r2SCAN gives CaRh intermetallic [Pm3̄m] a formation energy from the elements of -0.27 eV per atom.
r2SCAN+rVV10 gives the silver indium rhodium fluoride Ag₂InRhF₈ [P2] a formation energy from the elements of -1.90 eV per atom.
r2SCAN gives Ho2RuGa [P4/mmm] a formation energy from the elements of -0.59 eV per atom.
r2SCAN predicts that Mg2InB3 [P-6m2] has a formation energy from the elements of -0.14 eV per atom.
r2SCAN+rVV10 predicts that NiIr₇ intermetallic [P6̄m2] has a formation energy from the elements of 0.03 eV per atom.
HSE06 predicts that LiGaO2 [Pna21] has a formation energy from the elements of -2.12 eV per atom.
r2SCAN predicts that barium perrhenate [I4̄] has a formation energy from the elements of -2.18 eV per atom.
r2SCAN+rVV10 gives B1 C1 Ca2 F3 [P4/mbm] a formation energy from the elements of -2.91 eV per atom.
r2SCAN gives ThTiCo2Ge4 [Immm] a formation energy from the elements of -0.52 eV per atom.
r2SCAN predicts that Pb₅Al₃F₁₉ phase V has a formation energy from the elements of -3.16 eV per atom.
r2SCAN+rVV10 predicts that potassium tetraselenoantimonate [I4̄3m] has a formation energy from the elements of -1.02 eV per atom.
r2SCAN gives the calcium platinum titanium oxide Ca₂PtTiO₆ [P2₁/c] a formation energy from the elements of -2.60 eV per atom.
r2SCAN+rVV10 gives the barium silver antimonide Ba₂AgSb [Fm3̄m] a formation energy from the elements of -0.86 eV per atom.
r2SCAN gives η-MoC [P63/mmc] a formation energy from the elements of 0.10 eV per atom. Experimentally, MoC (phase not stated) has a formation enthalpy of -28.5 kJ/mol (298.15 K).
r2SCAN predicts that LiAlSi [F-43m] has a formation energy from the elements of -0.25 eV per atom.
r2SCAN predicts that α-iron disilicide has a formation energy from the elements of -0.21 eV per atom. In experiments on it, the formation enthalpy is -77.8 kJ/mol (tetragonal).
PBEsol gives YIr2BeSi [I4mm] a formation energy from the elements of -0.91 eV per atom.
r2SCAN+rVV10 gives the lithium strontium antimonide Li₅Sr₂Sb₄ [Immm] a formation energy from the elements of -0.85 eV per atom.
r2SCAN+rVV10 predicts that LaBr [R-3m] has a formation energy from the elements of -1.56 eV per atom.
r2SCAN predicts that yttrium(III) fluoride [Pm3̄m] has a formation energy from the elements of -4.38 eV per atom. Measurements on YF3 (Pnma) find a formation enthalpy of -1718.8 kJ/mol, or -4.4535 eV/atom (298 K).
r2SCAN+D4 gives bismuth(III) iodide [C2/m] a formation energy from the elements of -0.49 eV per atom. As measured, BiI3 (R-3) has a formation enthalpy of -150 kJ/mol (298 K).
r2SCAN gives CaMg₂Ga₂ intermetallic [I4/mmm] a formation energy from the elements of -0.36 eV per atom.
r2SCAN predicts that Sc₂PdPt intermetallic [Fm3̄m] has a formation energy from the elements of -1.13 eV per atom.
PBEsol gives BaTaNbO6 [P-6] a formation energy from the elements of -2.99 eV per atom.
r2SCAN gives SrGaC3 [P6/mmm] a formation energy from the elements of -0.29 eV per atom.
r2SCAN gives the holmium aluminum silicide Ho₂AlSi₂ [Immm] a formation energy from the elements of -0.77 eV per atom.
r2SCAN+rVV10 predicts that Pb2 Sb1 Te4 Tl1 [Cmmm] has a formation energy from the elements of -0.36 eV per atom.
r2SCAN+U gives Ac2CoAlO6 [Fm-3m] a formation energy from the elements of -3.11 eV per atom.
r2SCAN predicts that ZrTiN2 [I41/amd] has a formation energy from the elements of -1.87 eV per atom.
r2SCAN+rVV10 predicts that F3 Se1 Ta1 [Imm2] has a formation energy from the elements of -2.56 eV per atom.
r2SCAN gives rubidium beryllium borate fluoride [R3̄c] a formation energy from the elements of -3.04 eV per atom.
optB86b-vdW gives CaHI [P4/nmm] a formation energy from the elements of -1.21 eV per atom.